According to r2SCAN+rVV10, substitutional Se on the Te site (SeTe) (4-fold site) in Cs2Te3 (Immm) (1 in every 21 substituted) has a ΔE_sub of 0.3 eV.
According to PET-OMat-S (machine-learned potential), a neutral Se interstitial in V4AlSe8 (F-43m) (26-atom cell, from the pure elements) has an E_f of 2.1 eV.
At the HLE17 level, Bi substituting for Pb (site 1 of 4) in Pb4S3Te (Pm) (1 in 16) shows a calculated widest gap in the density of states around EF of 0.913 eV and a calculated energy of the lowest unoccupied state relative to the highest occupied state of 0.000 eV.
At the rev-vdW-DF2 level, the neutral Ba vacancy (VBa) (site 2 of 2) in PdBaTe (P-6m2) (36 atoms per supercell) shows a calculated energy of the lowest unoccupied state relative to the highest occupied state of 0.000 eV.
At the GGA-PBEsol level, CrTaGe (P-62m) shows an E_form of -0.3 eV per atom.
According to r²SCAN, CoRu2 (P-6m2) has an a-axis lattice constant of 2.662 Å, a c-axis length of 12.44 Å, a mass density of 11.36 g/cc, a mean NN distance of 2.569 Å and a minimum distance between any two atoms of 2.549 Å.
At the r²SCAN level, substitutional As on the Te site (AsTe) (next to 2 Mn and 1 Ti) in a sheet of MnTi2Te6 (1 in every 18 substituted) shows an electronic density of states near the Fermi level (within about 0.4 eV) of 0.354 states/eV per atom and a maximum atom-resolved spin moment of 3.582 μB.
At the DFT-LDA level, the (100) surface of Ni3CuAl2 (Cmmm) (3.5 Å film) (remark: doubtful: it includes the strain energy of another functional's geometry) shows a surface energy σ of 2.6 J/m².
According to HSE, the (101) facet of Fe3B2 (P4/mbm) (6.3 Å slab) (remark: doubtful: it includes the strain energy of another functional's geometry) has a surface energy σ of 3.1 J/m².
At the r2SCAN+rVV10 level, NbSi (P213) shows an electronic density of states near the Fermi level (within about 0.2 eV) of 0.450 states/eV per atom.
According to r²SCAN, a neutral Ca antisite on the Pt site (CaPt) (13-fold site) in Pt7CaBa2B2 (C2/m) (36 atoms per supercell, pure elements as reference) has an E_f of 1.9 eV.
At the GGA-PBEsol level, the neutral In vacancy (VIn) (next to 12 Cu and 4 In) in SnIn3Cu8 (Cm) (36 atoms per supercell) shows an average outward breathing displacement of the defect's nearest neighbours of -0.087 Å and a maximum host-atom displacement Δr_max of 0.838 Å.